An In atom (neighbours O at 2.06, 2.12, 2.15, 2.29, 2.31 and 2.45 Å; nearest metal Zn at 2.93 Å; 3.43 Å from the defect) at interstitial H (charge +1; as a hydroxyl; nearest metals Zn at 2.5 Å, Ga at 2.6 Å, In at 2.6 Å, Zn at 2.9 Å and In at 3.1 Å) in melt-quenched amorphous InGaZnO4 (quench rate 270 K/ps) was studied in HSE06 ΔSCF on r2SCAN geometries (remark: not checked against measurements; a learned potential made the glass; without the cell's charged background, about 0.2 eV higher per unit of positive charge), where its ΔBE(In 3d) relative to the In mean in the defect-free film equals -0.07 eV.